Computed values

We ran r²SCAN+rVV10 on Hg3Tl2S4 (C2/c) and found that its bulk modulus is 35 GPa.
We ran r²SCAN+D4 on CuNbBr5Cl (P1) and found that its E_f is -0.9 eV atom⁻¹.
When Mn2GeO6 (P21) is calculated with a test of r²SCAN's magnetic order (no splitting calculated), the HSE06 mean altermagnetic band splitting is 0.000 eV.
We ran r²SCAN+rVV10 on Sc(OH)3 (scandium hydroxide) (R-3) and found that its magnetization M is 0.0 μB/atom.
We ran r2SCAN meta-GGA on Ca2Rh4GeSb (Pmn21) and found that its mean atomic volume is 19 Å³ per atom.
We ran TASK on NaBrF4 (I4/mcm) and found that its calculated Eg^dir − Eg (TASK) is 0.00 eV.
We ran r2SCAN meta-GGA on Ta2NiSe7 (C2/m) and found that its mean atomic volume is 23 Å³ per atom.
We ran DFT (PBE) on Cs2RbMnF6 (P4/mnc) and found that its E_f is -2.7 eV atom⁻¹.
When ClF5 (P4/n) is calculated with r2SCAN meta-GGA, the mean atomic volume is 15 Å³ per atom.
We ran r2SCAN meta-GGA on InLiF4 (P3) and found that its magnetization M is 0.0 μB/atom.
We ran r2SCAN meta-GGA on Co4MnSc3 (Im-3m) and found that its E_f is -0.2 eV atom⁻¹.
When MnVB (P-62m) is calculated with r2SCAN meta-GGA, the magnetization M is 0.0 μB/atom.
We ran r²SCAN+rVV10 on Bi2Pt4K (R-3m) and found that its magnetization M is 0.0 μB/atom.
We ran r2SCAN meta-GGA on Rb2Ba2Ir2O9 (P-3m1) and found that its volumetric mass density is 6.86 g/cm3 and its cohesive energy of the solid is 4.69 eV atom⁻¹.
We ran HSE06 hybrid DFT on A-type holmium oxide (remark: 4f levels left out) and found that its calculated energy gap is 5.9 eV. Measurements on Ho2O3 (Ia-3) find a band gap of 5.3 eV.
We ran r²SCAN+rVV10 on HgAs2 (C2/m) and found that its mean atomic volume is 24 Å³ per atom.
We ran r2SCAN meta-GGA on MnLi2GeO4 (Pc) and found that its E_f is -2.1 eV atom⁻¹.
We ran HSE06 hybrid DFT on SnMn2SeS3 (Amm2) and found that its E_f is -0.8 eV atom⁻¹.
We ran r2SCAN meta-GGA on KCoO3 (Pm-3m) and found that its density of states at the Fermi level is 0.51 per eV per atom.
When KAcS2O8 (P-42m) is calculated with r2SCAN meta-GGA, the magnetization M is 0.0 μB/atom.
We ran r2SCAN meta-GGA on HgLuCsTe3 (Cmcm) and found that its E_f is -1.1 eV atom⁻¹.
We ran a learned potential, on a structure that the potential relaxed and DFT didn't on Pt2BiNaO6 (R-3) and found that its MLIP-relaxed volume (no DFT relaxation) is 13.72 Å³ per atom, its MLIP formation energy (MLIP-relaxed structure, no DFT relaxation) is -0.895 eV atom⁻¹ and its machine-learned force field energy above the hull of competing phases (MLFF-optimised geometry, not optimised by DFT) is 111 meV/atom.
We ran r²SCAN+U+rVV10 on Mn2O(PO4) (C2/c) and found that its mean atomic volume is 11 Å³ per atom.
We ran r2SCAN meta-GGA on ZnCu2K2O4 (I4/mmm) and found that its magnetization M is 0.0 μB/atom.